Q: What does SevenNet-l3i5+D3(BJ) (machine-learned potential) give for CaPtAs2O8 in C2/m (remark: without LO-TO splitting)?
A: The highest phonon wavenumber at q = 0 (without LO–TO splitting) is 906 cm^-1.

Q: What does r²SCAN give for MgCd4S2Se3 in R3m (-4.5% uniaxial strain along [0001]) (remark: without LO-TO splitting)?
A: The highest phonon wavenumber at q = 0 (without LO–TO splitting) is 325 cm^-1.

Task: estimate the PET-MAD-S 1.6 (machine-learned potential) result for Nb2Pt in I4/mcm (+1.6% biaxial strain in the (001) plane) (remark: without LO-TO splitting).
Answer: highest phonon wavenumber at q = 0 (without LO–TO splitting) 265 cm^-1

Task: estimate the r²SCAN result for FrLaO2 in P6_3/mmc (on the lattice of FrYO2) (remark: without LO-TO splitting).
Answer: highest phonon wavenumber at q = 0 (without LO–TO splitting) 492 cm^-1

Q: What does PET-OMat-S (machine-learned potential) give for Ti2N in P-3m1 (remark: without LO-TO splitting)?
A: The highest phonon wavenumber at q = 0 (without LO–TO splitting) is 544 cm^-1.

Q: What does HSE give for InRhF6 in R-3 (remark: without LO-TO splitting)?
A: The highest phonon wavenumber at q = 0 (without LO–TO splitting) is 629 cm^-1.

Task: estimate the MACE-MPA-0 (machine-learned potential) result for PdMn7 in Fm-3m (remark: without LO-TO splitting).
Answer: highest phonon wavenumber at q = 0 (without LO–TO splitting) 215 cm^-1

Q: What does GGA-PBEsol give for Ta3W2Mo in P4/mmm (remark: without LO-TO splitting)?
A: The highest phonon wavenumber at q = 0 (without LO–TO splitting) is 229 cm^-1.

Task: estimate the PET-MAD-S 1.6 (machine-learned potential) result for SrMgZnGa2 in I-4m2 (remark: without LO-TO splitting).
Answer: highest phonon wavenumber at q = 0 (without LO–TO splitting) 245 cm^-1

Task: estimate the GGA-PBEsol result for HfRhNiCu in Pmmm (remark: without LO-TO splitting).
Answer: highest phonon wavenumber at q = 0 (without LO–TO splitting) 242 cm^-1

Task: estimate the GGA-PBEsol result for cubic CaSiO3 perovskite in Pm-3m (+3% biaxial strain in the (110) plane) (remark: without LO-TO splitting).
Answer: highest phonon wavenumber at q = 0 (without LO–TO splitting) 704 cm^-1

Task: estimate the r²SCAN result for CsKYInCl6 in R3 (remark: without LO-TO splitting).
Answer: highest phonon wavenumber at q = 0 (without LO–TO splitting) 266 cm^-1